Simulation summary

| formula | symmetry | system | functional | remark | result |
|---|---|---|---|---|---|
| a-InGaZnO4 (low density, 5.24 g/cc) | - | O vacancy holding one H (charge 0; as H on metal; the missing O was bonded to 2 In and 2 Zn; nearest metals In at 2.0 Å, Zn at 2.2 Å, Zn at 2.2 Å, In at 2.2 Å and Ga at 2.7 Å) | LAK on r2SCAN geometries | not checked against measurements; a learned potential made the glass; it may ionize in a larger cell; this form is never the stable one in HSE06 | second-moment width √M2 of the full In, Ga and H ESR hyperfine envelope 66.2 mT; residual In, Ga and H hyperfine-induced ESR width without the dominant nucleus (SD of the full spectrum about its centre) 20.5 mT; fractional spin participation ratio in a supercell of approximately 170 atoms 0.042 |
| oxygen vacancy near the interface of nitridation-treated SiO2 on the polar surfaces of 4H-SiC | - | 0.6 Å into the amorphous SiO2 from interface 2, the C face, (000-1), of 4H-SiC against nitrided SiO2, total charge 0, reaction: Si-C + H2 → Si-H + H-C | r2SCAN+rVV10 | one path at one site in one model; may include a change elsewhere in the stack; not checked against measurements | ΔETS vs. neutral site + H2(g) 2.30 eV; final-state energy relative to the isolated neutral site and gas-phase H2 -0.04 eV |
| oxygen vacancy with 2 incorporated fluorine atoms near the interface of amorphous HfO2 on amorphous SiO2 | - | 5.5 Å into the amorphous SiO2 from interface 1 | DFT-HSE06 | one site in one model; not checked against measurements | reaction energy of passivation with F2 as the atomic reservoir, EF at midgap of amorphous HfO2 (negative if exothermic) -7.68 eV; reaction energy of defect + 2 HF → passivated defect + H2 (negative if exothermic), Fermi level at mid-gap of amorphous HfO2 -1.87 eV |
| hydroxylated monoclinic ZrO2(-111), with 4.5 bridging OH per nm² | - | surface Zr atom (bonded to 6 O, and to I of the adsorbate; 1.5 Å below the adsorbate-free surface's top heavy atom; one of 2 alike) beside intact adsorbed HfI4, coverage 0.75 per nm² | r2SCAN ΔSCF on r2SCAN+rVV10 geometries | its lab check passed, but had no case like this; a bond of the surface opens; less sure for a transition metal in a compound | Zr 3d5/2 binding energy shift relative to the substrate peak 0.07 eV; initial-state contribution to the substrate-referenced zirconium 3d5/2 binding-energy shift 0.13 eV; final-state component of the Zr 3d5/2 CLS (referenced to the substrate line) -0.06 eV |
| hydroxylated α-cristobalite SiO2(101) (single silanols, 4.9 OH/nm²) | - | C atom (in a molecule with no bond to the surface; bonded to 3 H and C; one of 2 alike) of intact adsorbed SiH3(NEt2), coverage 0.61 per nm² | r2SCAN+rVV10 | - | d_C-H 1.09 Å; carbon–carbon bond length 1.52 Å; Δz above the uppermost heavy atom of the adsorbate-free surface 2.2 Å |
| non-crystalline SiO2 with 1 mol of OH per 6 mol of Si (simulation cell Si36O75H6) | - | reaction Si-OH + CH3OH → Si-OCH3 + H2O of one molecule with one Si-OH bond, at one 1.62 Å bond picked for a low product, with the attacked Si bonded to 4 O, and the leaving O to 1 H and 1 Si at an angle of 115° to the bond | r2SCAN+rVV10 | this method missed its lab check on reaction energies; the glass is a bond-switching model | Gibbs energy of reaction ΔrG (25 °C, by-product as a free gas, all partial pressures 1 bar) -0.16 eV; Gibbs energy of reaction ΔrG (400 °C, by-product as a free gas, all partial pressures 1 bar) -0.13 eV; Gibbs energy of reaction ΔrG (900 °C, by-product as a free gas, all partial pressures 1 bar) -0.10 eV |
| initially pristine α-MoO3(010) with HCl adsorbed at 1.5 nm⁻² | - | 1.29 nm² cell | r2SCAN+rVV10 | the slab may be too thin | highest occupied state of the slab's upper half relative to the vacuum level -8.35 eV; conduction band minimum of the slab's upper half relative to vacuum -6.57 eV |
| aqueous oxidation of the Si-C bond in Si(OH)2F-CH3, a cluster model of a low-k organosilicate, by H2O2 with F⁻ | - | 3 further explicit waters, etchant at 1 mol/L, its parts already together, multistep oxidation | ωB97M-V/SMD//B3LYP-D4 | this method missed its lab check | free energy of the pre-reaction complex with respect to the isolated reactants at 25 °C 5.3 kJ mol⁻¹; relative Gibbs free energy of TS1 (Si-O bond forming and 2 H transfers, 25 °C, separated reactants set to zero) 61.1 kJ mol⁻¹; ΔGIM relative to the sum of the isolated reactants (adduct intermediate, T = 25 °C) 55.0 kJ mol⁻¹; relative free energy of the product complex (PC) at 25 °C, with the sum of the isolated reactants set to zero -323.8 kJ mol⁻¹ |
| amorphous indium zinc oxide with an atomic In:Zn ratio of 2:1 | - | O atom (bonded to 4 In; 3.49 Å from the defect) at an O vacancy (charge 0; the missing O was bonded to 3 In and 1 Zn; nearest metals In at 1.6 Å, Zn at 1.8 Å, In at 2.0 Å, In at 2.9 Å and In at 3.7 Å) | DFT-r2SCAN | not checked against measurements; a learned potential made the glass; includes a lasting rearrangement of the glass; with the core hole its sign may differ | initial-state contribution to the O 1s binding energy shift from the average over O atoms in the defect-free film 0.33 eV; initial-state contribution to the O 1s binding energy shift, referenced to the same atom with no defect present 0.03 eV |
| Si(001)-2×1 surface without adsorbates | - | band of the Si-Ge stretch of GeH3 bonded to Si (mixed with the motion of the slab's own bonds; one mode per cell) at the reacting site after the step GeH4(g) → GeH3* + H* (at the two atoms of one dimer (bare Si and bare Si)), 2.4 nm² cell | r2SCAN+rVV10 | the product may have lower forms | mean length of the bonds involved in the stretch 2.385 Å; Cartesian interatomic force constant along the bond 8.3 eV/Å²; contribution of the assigned motion to the band 50 % |
| amorphous phase of In-Ga-Zn-O with 1:4:1 cation stoichiometry | - | O atom (neighbours Ga at 1.86 Å (which has 5 O), Ga at 1.87 Å (5 O), Ga at 1.94 Å (5 O); 2.64 Å from the defect) at an O vacancy (charge 0; the missing O was bonded to 1 In, 1 Ga and 1 Zn; nearest metals In at 2.3 Å, Zn at 2.3 Å, Ga at 2.6 Å, Ga at 2.6 Å and Zn at 3.2 Å), 1 eV broadening, energy scale calibrated to ZnO's measured peak | r2SCAN with half a core hole | such values missed their lab check; a learned potential made the glass; it may ionize in a larger cell; includes a lasting rearrangement of the glass | rising-edge energy at 0.25 Mb in the O K-edge absorption spectrum 532.53 eV; absorption-weighted mean photon energy ⟨E⟩ at the O K edge from 528 to 548 eV 540.02 eV; O K-edge XAS peak position (1st of 3 peaks) 534.2 eV; position of the 2nd of 3 oxygen K-edge absorption peaks 536.7 eV; oxygen K-edge NEXAFS peak position (3rd peak out of 3) 542.4 eV |
| gaseous MoO2(NMe2)2 | - | name: bis(dimethylamido)dioxomolybdenum | binary-encounter-Bethe (BEB) theory on G0W0 levels//ωB97X-D3(BJ) | not checked against measurements | total EI cross section (10 eV) 0.275 Å²; total EI cross section (12 eV) 1.02 Å²; total EI cross section (15 eV) 3.21 Å²; total EI cross section (20 eV) 8.43 Å²; total EI cross section (30 eV) 16.2 Å²; total EI cross section (50 eV) 22.9 Å² |
| polar Pca2₁ phase of HfO2 with 6.25 cat.% Er and compensating vacancies on 1.56% of O sites | - | clamped to the polar phase's (001) plane at -2% biaxial strain, in its own lowest orientation, one quasi-random Hf30Er2O63 cell | HSE06 on r2SCAN+rVV10 geometries | not checked against measurements; 4f levels left out | ΔE_HOMO relative to the polar Pca2_1 film, aligned at the anions -0.09 eV; conduction-band offset relative to the polar Pca21 film (anion-aligned) -0.02 eV |
| bare CoSi2(111), ending in a Si-Co-Si trilayer | - | surface Si atom (bonded to 3 Co and 2 Si, and to I and Ti of the adsorbate; level with the adsorbate-free surface's top heavy atom; one of 2 alike) beside intact adsorbed TiI4, coverage 0.91 per nm² | r2SCAN ΔSCF on r2SCAN+rVV10 geometries | its lab check passed, but had no case like this; partly dissociated, with a bond stretched by over 18%; at best metastable, as a reacted form is lower | Si 2p3/2 core-level binding energy relative to EF (calibrated against one experimental peak) 99.12 eV; Si 2p3/2 binding energy shift relative to the substrate peak -0.27 eV; initial-state contribution to the substrate-referenced silicon 2p3/2 binding-energy shift -0.12 eV; final-state component of the Si 2p3/2 CLS (referenced to the substrate line) -0.15 eV |
| aqueous etch step in which water, assisted by H3PO4, cleaves the Si-Si bond of the Si cluster model SiH(SiH3)F-SiH3 | - | 3 further explicit waters, etchant at 1 mol/L, associative path | ωB97M-V/C-PCM//B3LYP-D4 | this method missed its lab check | free energy of the pre-reaction complex with respect to the isolated reactants at 25 °C 14.4 kJ mol⁻¹; relative Gibbs energy of TS1 (Si-O bond forming and H transfer, 25 °C, separated reactants taken as zero) 93.6 kJ mol⁻¹; relative Gibbs energy of intermediate 1 (adduct, 25 °C, separated reactants = 0) 76.7 kJ mol⁻¹; ΔG_TS2 (Si-Si breaking, T = 25 °C, relative to the free reactants) 109.5 kJ mol⁻¹; free energy of intermediate 2, with the bond cleaved and a new group on the centre, relative to the isolated reactants at 25 °C 117.7 kJ mol⁻¹; relative free energy of the product complex (PC) at 25 °C, with the sum of the isolated reactants set to zero -72.9 kJ mol⁻¹ |
| HF2⁻-mediated Sn–O bond cleavage in the Sn(OH)3-OSi(OH)3 cluster model of tin silicate in aqueous solution | - | 3 further explicit waters, etchant at 1 mol/L, a path on which the metal first binds the new group | ωB97M-V/C-PCM//B3LYP-D4 | this method missed its lab check; the change with temperature is unreliable; the metal has fewer neighbors than in many solids, so may react far more easily than its film; the metal may hold too few waters; ωB97M-V's barriers on metals are below measured ones; forms with a further bridge, which can be much lower, were left out | log10 of the reaction rate per bond in 1/s from the Eyring equation at 80 °C with 1 M etchant 5.7 |
| step in which adsorbed WO(OH)Cl2 and adsorbed H react to give adsorbed WOCl2 and adsorbed H2O on W(110) | - | - | RPBE//rev-vdW-DF2 | this method puts whole depositions too far uphill | reaction energy with each species adsorbed separately 1.07 eV |
| 2H-WSe2 | P63/mmc | Nb on W's site next to O on Se's site, 2H polytype, at the measured lattice, charge -1, Cs symmetry, local vibrational mode: the 5th highest of 5, mostly of atoms other than the defect's O, in a phonon gap | DFT-r2SCAN | - | normalized kinetic energy distribution (KED) weight of the Se atom contributing most to the mode out of 3 nearby 0.14; kinetic energy fraction of the mode localized on a Nb neighbor at 2.11 Å from the defect O 0.14; greater of the fractional contributions to the mode kinetic energy from the 2 W neighbours 2.06 Å away from the O of the defect 0.14; fraction of the mode's kinetic energy on a W atom 2.06 Å from the defect's O atom (smaller fraction of 2 such atoms) 0.13; fractional contribution of a nearby selenium atom to the kinetic energy of the mode (2nd highest of 3 such contributions) 0.09; normalised kinetic energy distribution (KED) weight of the Se atom contributing 3rd most to the mode out of 3 nearby 0.09 |
| surface reaction Al(CH3)3_ads → Al(CH3)2_ads + CH3_ads on Mo(321) with a Cl precoverage of 7.2 × 10¹⁴ atoms/cm² | - | 1.11 nm² cell | RPBE//rev-vdW-DF2 | the layer rearranges into a higher form than its reference, and a lower one may exist | energy of the activated complex relative to the reactant in the gas phase 1.50 eV |
| CCH2CHCC* on Ir(100) | - | - | optB88-vdW//rev-vdW-DF2 | the same calculation in rev-vdW-DF2 missed its lab check | ΔEf [CH4(g)/H2(g) reference] 4.54 eV |
| SiOₓ glass (x = 1.75, simulated as Si40O70) | - | reaction Si-Si + H2 → Si-H + H-Si of one molecule with one Si-Si bond, at one 2.33 Å bond picked for a low transition state and as typical, with the attacked Si bonded to 3 O and 1 Si, and the leaving Si to 2 O and 2 Si at angles of 103°, 113° and 114° to the bond, with the molecule beside it, before it reacts | r2SCAN+rVV10 | the glass is a bond-switching model | Si(attacked)–Si(leaving) distance 2.34 Å; internuclear distance r between the target silicon and the molecule's hydrogen atom that attacks it 4.25 Å; distance d(H–H) between the molecule's attacking atom and the atom being transferred 0.75 Å; Si···H distance (leaving atom to transferred atom) 4.43 Å |
| Ge(111) terminated with one H per outermost Ge atom | - | etch step (*Ge)3Ge(CH3) + HCl(g) → (*Ge)2GeCl(CH3) + *GeH (HCl breaking the Ge-Ge back bond), 1.25 nm² cell | r2SCAN+rVV10 | - | change in zero-point energy from the adsorbed state to the transition state -0.04 eV; ZPE correction to ETS (referenced to separated reactants) -0.02 eV; change in zero-point energy on adsorption, before reaction 0.02 eV; zero-point vibrational energy correction to the reaction energy, separated reactants to product 0.07 eV |
| α-Al2O3 | - | substitutional Co on the Al site, net spin 3 μB at charge -1 and 2 μB at charge -2 | DD-r2SCAN | - | (2-/-) defect level above the top of the valence band 8.11 eV; (2-/-) defect level below the bottom of the conduction band 2.04 eV |
| gaseous Hf(OMe)3(OSiMe3) | - | name: trimethoxo(trimethylsiloxo)hafnium | G0W0@ωB97X-D3(BJ)//ωB97X-D3(BJ) | not checked against measurements | binding energy of occupied level 1 counted down from the HOMO, degenerate levels counted once 10.0 eV; binding energy of occupied level 2 counted down from the HOMO, degenerate levels counted once 10.1 eV; binding energy of occupied level 3 counted down from the HOMO, degenerate levels counted once 10.5 eV; binding energy of occupied level 4 counted down from the HOMO, degenerate levels counted once 10.7 eV; binding energy of occupied level 5 counted down from the HOMO, degenerate levels counted once 11.1 eV; binding energy of occupied level 6 counted down from the HOMO, degenerate levels counted once 12.1 eV |
| grain-boundary diffusion of O along the Σ11 (332)[1-10] symmetric tilt boundary of fcc Cu | - | - | DFT-PBEsol | the same calculation in r2SCAN missed its lab check | energy difference between substitutional O and the most stable state of O there 0.44 eV; excess energy of O on an interstitial site over the most favorable O configuration there 0.00 eV |
| α-GaN | - | substitutional Sc on the Ga site adjacent to substitutional Ca on the Ga site, charge +1, spin 1, about Cs symmetry, nucleus: Ga with 4 N at 1.91 to 1.99 Å, 1.99 Å from the atom with the most spin, mean of 2 alike | DFT-HSE06 | the isotropic part lacks core polarization | ⁶⁹Ga principal hyperfine coupling constant (smallest in magnitude) -39.4 MHz; middle principal value of A(⁶⁹Ga) by magnitude -41.4 MHz; gallium-69 hyperfine parameter along the principal axis of strongest coupling -43.1 MHz |
| wurtzite ZnS doped with 4.17% Cd on the cation sites | - | stress-free, one quasi-random Zn46Cd2S48 cell, uniform polarization reversal through the layered hexagonal structure | r2SCAN+rVV10 | this method missed its lab check; real films switch at far lower fields | intrinsic switching field from the maximum slope of the energy path, forward 33.8 MV/cm; Ec (intrinsic, max. path slope, backward) 33.3 MV/cm |
| gas-phase dissociative electron attachment e⁻ + Cu(nacnac)(SMe2) → Cu(SMe2)⁻ (as loosely held pieces) + nacnac | - | nacnac: N,N'-dimethyl-2,4-pentanediiminato | PBE0-D3(BJ)//ωB97X-D3(BJ) | not checked against measurements; a ground state's spin is unsure | minimum energy thermochemically required for the reaction at 0 K 3.06 eV |
| clean Ta(110) | - | C atom (in C2H6Ga; bonded to 3 H and Ga) of the adsorbed product of the step GaMe3 → GaMe2* + Me*, coverage 0.81 per nm² | PBEsol ΔSCF on r2SCAN+rVV10 geometries | not checked against measurements; the product may have lower forms | ΔBE(C 1s) vs. C bonded to 3 H and Ga in GaMe3(g) (adsorbate-free surface work function added) -1.12 eV |
| gaseous Ni(acac)2 | - | name: bis(acetylacetonato)nickel | G0W0@ωB97X-D3(BJ)//ωB97X-D3(BJ) | not checked against measurements; a ground state's spin is unsure; spin-contaminated | binding energy of occupied level 19 counted down from the HOMO, degenerate levels counted once 14.3 eV; binding energy of occupied level 20 counted down from the HOMO, degenerate levels counted once 14.6 eV; binding energy of occupied level 21 counted down from the HOMO, degenerate levels counted once 14.9 eV; binding energy of occupied level 22 counted down from the HOMO, degenerate levels counted once 15.0 eV; binding energy of occupied level 23 counted down from the HOMO, degenerate levels counted once 15.2 eV; binding energy of occupied level 24 counted down from the HOMO, degenerate levels counted once 16.0 eV |
| ordered Mg0.75Cd0.25Te | P-43m | substitutional Sn on the Te site, an ordered alloy, with the pure elements as reservoirs | rev-vdW-DF2 with HSE06 band edges | not checked against measurements | defect formation energy with EF halfway between the VBM and CBM 3.34 eV; thermodynamically stable charge state at EF = E_VBM + Eg/2 0.00 e |
| free-standing (111) slab of polar orthorhombic (Pca21) Hf0.5Zr0.5O2 with 6 cation layers | - | polar axis c, Hf and Zr in alternate planes, with 1 × (OH⁻ added on the positive face and H⁺ added on the negative face), doped with 1 Ti for Hf per 45 Å² cell, dopants in the outermost cation layer at the polarization's positive face | r2SCAN+rVV10 | not checked against measurements; sensitive to the arrangement of H | Δ[E_vac(+P face) − E_vac(−P face)] on doping 0.09 eV |